r2SCAN predicts that RhNi5Mg6 (Cmmm) (remark: metallic, and in good metals electrons carry most of the heat) has a bulk over shear modulus of 1.95, a longitudinal sound speed of 5.63 km/s, a transverse sound speed of 3.11 km/s, a mean sound speed of 3.46 km/s, a Debye temperature of 429 K and a minimum lattice thermal conductivity of 1.1 W/(m K). r2SCAN+rVV10 gives Rb4Sm3NpS8 (R-3m) a net moment without 4f moments of 4 μB per formula unit and a magnetisation without 4f moments of 0.10 T. r2SCAN+rVV10 predicts that AlGaHgTe4 (I-4) has a quadrupole coupling size (Al) of 1.46 MHz, a highest NQR line (Al) of 0.438 MHz, a field gradient Vzz (Te) of -24.8 ×10²¹ V/m² and a field gradient's asymmetry (Te) of 0.56. r2SCAN+U gives PuCoF5 (C2/c) an electron density of states mass of 32 m_e, an effective density of conduction states at 300 K of 4.5e+21 per cm³, a distance to the next conduction band of its spin of 0.00 eV, a hole density of states mass of 49 m_e, an effective density of valence states at 300 K of 8.6e+21 per cm³ and a distance to the next valence band of its spin of 0.00 eV. r2SCAN gives PbHgCa2 (Fm-3m) an electron density of states mass of 1.6 m_e, an effective density of conduction states at 300 K of 5e+19 per cm³, a distance to the next conduction band of 0.00 eV, a hole mass of 0.091 m_e, a hole density of states mass of 0.65 m_e and an effective density of valence states at 300 K of 1.3e+19 per cm³. r2SCAN gives V2TaTi2B6 (Cmmm) a quadrupole coupling size (Ta) of 781 MHz, a highest NQR line (Ta) of 167 MHz, a field gradient Vzz (V) of 2.22 ×10²¹ V/m², a field gradient's asymmetry (V) of 0.47, a quadrupole coupling size (V) of 2.79 MHz and a highest NQR line (V) of 0.585 MHz. r2SCAN gives Mo4Nb5Ta2 (C2/m) a plasma frequency of 6.49 eV, a rms Fermi velocity of 5.84 ×10⁵ m/s, a resistivity times mean free path of 7.40 ×10⁻¹⁶ Ω m², a lowest plasma frequency of 5.61 eV, a highest plasma frequency of 7.37 eV and a resistivity times mean free path along best axis of 5.82 ×10⁻¹⁶ Ω m². r2SCAN predicts that YCu4Si3 (P4/mmm) has a nearest neighbours (Si–Si) of 2.32 Å, a nearest neighbours (Cu–Si) of 2.37 Å and a nearest neighbours (Y–Si) of 3.04 Å. HSE06 predicts that C12H12Cu2N8 (P2_1/c) has a calculated least direct gap of 2.97 eV and a calculated band gap with spin-orbit coupling of 2.93 eV. r2SCAN+rVV10 gives Ni3Fr2Se4 (Fmmm) a volume of 27 Å³/atom. r2SCAN+rVV10 gives Sr2PaCl8 (C2/m) a nearest neighbours (Pa–Cl) of 2.60 Å and a nearest neighbours (Sr–Cl) of 2.85 Å. r2SCAN+U+rVV10 gives HgMnI3 (P-1) an energy above hull of 65 meV/atom, a density of 5.56 g/cm³ and a formation energy with spin-orbit coupling of -0.547 eV/atom. r2SCAN+rVV10 gives Sr8Sb4OF2 (I4/mmm) an electrons per atom (filled shells, F 2p) of 5.8 and a band centre from the valence band top (filled shells, F 2p) of -7.07 eV. GW (G₀W₀@r2SCAN) predicts that SnCaF6 (Fm-3m) has a calculated band gap of 11.0 eV. r2SCAN predicts that Mn12Tm (I-4m2) has a shear modulus of 62.3 GPa, a Young's modulus of 143 GPa, a Poisson ratio of 0.15, a density of 6.73 g/cm³, a hydrostatic bulk modulus of 67.8 GPa and a universal anisotropy index of 0.30. r2SCAN predicts that Rh3Ta (R-3m) has a resistivity times mean free path along worst axis of 17.6 ×10⁻¹⁶ Ω m².